Calculated properties

ordered Hf₀.₂₅Zr₀.₇₅Se₃ [Cm, no. 8]; DFT (r2SCAN); effective mass of electrons 0.46 m_e
Cu2InAlO4 [P2/m], -0.5% biaxial strain in the (100) plane; DFT (PBEsol); effective mass of electrons 0.57 m_e
C8H4Cl2N2 [C2/c], at 1 GPa; r2SCAN+D3(BJ)-ATM; effective mass of electrons 3.28 m_e
1:2 ordered perovskite Ba₃MgTa₂O₉; DFT (PBEsol); effective mass of electrons 0.68 m_e
Cd₃Zn₃S₂Se₄ [P3m1, no. 156]; DFT (PBEsol); effective mass of electrons 0.09 m_e
Th2NAsO [Cm]; r2SCAN+rVV10; effective mass of electrons 0.73 m_e
CO₂ phase I, at 8 GPa; r2SCAN+D4 (remark: doubtful); effective mass of electrons 4.18 m_e
ZnIn₄P₄Se [R3m, no. 160], +2.4% biaxial strain in the (0001) plane; DFT (r2SCAN); effective mass of electrons 0.07 m_e
Bi4Te3S3 [Cm]; r2SCAN+D3(BJ); effective mass of electrons 0.29 m_e
CdSr₂MoO₅ [Immm, no. 71]; DFT (PBEsol); effective mass of electrons 1.13 m_e
MgAg₂SiTe₄ [I-42m, no. 121], -1.5% uniaxial strain along [110], other dimensions held; DFT (PBEsol); effective mass of electrons 0.10 m_e
ordered K₀.₂₅Rb₀.₇₅I [Cmmm, no. 65]; r2SCAN-L; effective mass of electrons 0.36 m_e
K₂Au₂TiSe₄ [C222, no. 21]; DFT (PBEsol); effective mass of electrons 0.36 m_e
AlGa3S4Cl4 [Cm]; rVV10; effective mass of electrons 0.37 m_e
Cd₂Al₂Se₃Te₂ [P-3m1, no. 164]; r2SCAN+D3(BJ); effective mass of electrons 0.33 m_e
C₁₈H₁₂N₂Te₂ [C2, no. 5]; rVV10; effective mass of electrons 1.12 m_e
TlMgSbBr₆ [P312, no. 149]; vdW-DF3-opt2; effective mass of electrons 0.99 m_e
ordered PbS₀.₂₅Se₀.₇₅ [Cmmm, no. 65]; M06-SX (remark: doubtful); effective mass of electrons 0.16 m_e
W₂MoS₄Te₂ [Cm, no. 8]; rev-vdW-DF2; effective mass of electrons 0.64 m_e
wurtzite-stannite Cu₂CdGeS₄ [Pmn2₁, no. 31], -0.8% uniaxial strain along [001]; DFT (r2SCAN); effective mass of electrons 0.15 m_e
C17H22B10 [P-1], at 0.5 GPa; PBEsol+D3(BJ); effective mass of electrons 4.94 m_e
CuCNSe [P63mc]; DFT (LDA) (remark: doubtful); effective mass of electrons 0.49 m_e
C₇H₆N₂ [P2₁, no. 4], at 1 GPa; r2SCAN+D3(BJ); effective mass of electrons 2.62 m_e
Be₂CuInTe₄ [I-42m, no. 121]; DFT (LDA); effective mass of electrons 0.32 m_e
RbK₄CuAs₂ [R-3m, no. 166]; hybrid DFT (HSE06); effective mass of electrons 0.21 m_e
fergusonite LaNbO₄ [C2/c, no. 15], +0.75% shear strain between [100] and [010]; hybrid DFT (HSE06); effective mass of electrons 1.13 m_e
hexagonal CdTe; DFT (LDA); effective mass of electrons 0.06 m_e; vs measured: CdTe (F-43m): electron mass = 0.093 m_e (conduction band edge)
CH₃F₂NOS [P-1, no. 2], at 2 GPa; DFT (LDA); effective mass of electrons 1.77 m_e
wurtzite CdS [P6₃mc, no. 186], +2% biaxial strain in the (10-10) plane; rSCAN; effective mass of electrons 0.14 m_e; vs measured: unstrained CdS (wurtzite, P63mc): electron mass = 0.208 m_e
SnZn3S2Se2 [Cmm2]; PBEsol+D3 (remark: doubtful: the gap is so narrow that the bands may be inverted); effective mass of electrons 0.26 m_e
C₁₀H₁₂N₂ [P2₁/c, no. 14], at 1.5 GPa; r2SCAN+rVV10; effective mass of electrons 1.20 m_e
CHCl3 [P63], at 3 GPa; SCAN; effective mass of electrons 1.43 m_e